Computed values

| Crystal | Case | Method | Remark | Result |
|---|---|---|---|---|
| the reaction N2* → 2 N* on Mo(110) precovered with 5.3 CN per nm² | 1.12 nm² cell | rev-vdW-DF2 | this method missed its lab check on clean surfaces' barriers; the layer rearranges into a higher form than its reference, and a lower one may exist | reaction barrier measured from the adsorbed reactant 0.77 eV; reverse E_a relative to isolated adsorbed products 2.81 eV; difference in gas-referenced transition-state energy between the covered and clean surfaces (covered − clean) 1.03 eV |
| CH3I* ⟶ CH3* + I* at the Si-terminated (011) facet of IrSi (lattice constants b < a < c) | - | rev-vdW-DF2 | this method missed its lab check | reaction barrier measured from the adsorbed reactant 0.53 eV; saddle-point energy with respect to the gaseous reactant -0.11 eV |